{"formula": "RbNa4Br5", "sg": "C2/m", "xc": "HSE", "computed band gap [eV]": 5.35}
{"formula": "C10H8O4", "sg": "C2/c", "xc": "r2SCAN+rVV10", "computed band gap [eV]": 4.56}
{"formula": "Al2 Rh3 V1", "sg": "P4/mmm", "xc": "r²SCAN", "computed band gap [eV]": 0.00}
{"formula": "Ba3 Bi3 Sn2", "sg": "C2/m", "xc": "r2SCAN+rVV10", "computed band gap [eV]": 0.00}